First-principles data

| formula | symmetry | system | functional | remark | result | measured |
|---|---|---|---|---|---|---|
| ordered AgCd2In0.5Ga0.5Se4 | Amm2 | - | AM05 | - | electron effective mass 0.05 electron masses | - |
| Co3Ni4 | I4/mmm | - | DFT-PBEsol | - | density of states within about 0.4 eV of the Fermi level 1.166 states/eV per atom; spin polarisation near the Fermi level -62.13 %; largest spin moment on one atom 1.715 μB | - |
| GeAs2Te4 | R-3m | - | r2SCAN+rVV10 | - | lattice constant a 4.084 Å; lattice constant c 40.36 Å | a = 4.083, c = 40.38 Å (trigonal) |
| Ba3CaTeSe3 | Amm2 | - | HLE17 | - | hole mass (harmonic mean over directions) 0.621 m_e | - |
| Zr3Te2 | I4/mmm | Br substituting for Te, 1 in 10 | PET-OMat-S (machine-learned potential) | doubtful: it includes the strain energy of another functional's geometry | substitution energy 0.0 eV | - |
| ordered Zn0.5Cd0.5GeN2 | Pc | - | vdW-DF-C09 | doubtful: it includes the strain energy of another functional's geometry | formation energy -0.4 eV per atom | - |
| NaLi2LaP2 | P-3m1 | - | r2SCAN+SOC | - | hole mass (harmonic mean over directions) 0.497 m_e | - |
| ordered Ge0.5Si2.5C(11-20) surface | P3m1 | 6.7 Å thick | HSEsol | - | calculated band gap 0.5 eV | - |
| Ti3TaNb2Ru6 | P-3m1 | V_Ru[0] defect (next to 4 Nb and 4 Ti), 36-site supercell, all Δμ = 0 relative to the elemental phases | DFT-HSE06 | doubtful: it includes the strain energy of another functional's geometry | formation energy 1.3 eV | - |
| TaPd8(100) surface | I4/mmm | 4.1 Å thick | DFT-r2SCAN | - | work function 4.6 eV | - |
| Fe6Co4PtNi | P4mm | - | DFT-HSE06 | - | density of states within about 0.4 eV of the Fermi level 0.220 states/eV per atom; spin polarisation near the Fermi level -3.52 %; largest spin moment on one atom 3.502 μB | - |
| Rh2Ge | - | slab model of the (100) surface, approximately 11 Å thick, with Au on the outermost Rh sites | DFT (LDA) | - | work function 4.9 eV | - |
| Mg2VO3 | Immm | v_Mg[0] defect, periodic cell with 48 atoms | DFT-PBEsol | - | calculated widest gap near the Fermi level 1.333 eV; calculated gap between filled and empty levels 0.000 eV | - |
| ordered AlP0.25As0.5Sb0.25(100) surface | I-42m | 11.5 Å thick | PBEsol+D3(BJ) | doubtful: it includes the strain energy of another functional's geometry | surface energy 1.3 J/m² | - |
| Sc3NiZn2 | Cmmm | - | DFT-PBEsol | - | elastic Debye temperature 372.2 K | - |
| ordered AlAs0.25P0.25Sb0.5 | P2/m | - | DFT-HSE06 | - | density of states within about 0.4 eV of the Fermi level 0.302 states/eV per atom | - |